First-principles data

Formula  Space group  Case  Theory  Average volume per atom [Å3/atom]
Cs4HgCdTe2  R-3m  biaxially strained by -2% in the (0001) plane  PBE  46.2